- 4H-carborundum, manganese substitutional on silicon (Mn_Si), quasicubic silicon position in the 4H lattice, net charge -1, spin magnetic moment 4 μB: r2SCAN (remark: rough, as its electronic state depends on the k-points; sensitive to a small gap between the defect's levels) spring constant along the Mn–C axis for each of the 4 nearest C atoms 7.9 eV/Å²